First-principles data

Within PBEsol, YSc2AlInN5 [Cm] (remark: doubtful: the cell and its end members may not have kept one structure) is found to have an excess enthalpy over a mechanical mixture of Cm YSc2In2N5 and Cm YSc2Al2N5 of 16.91 meV per atom.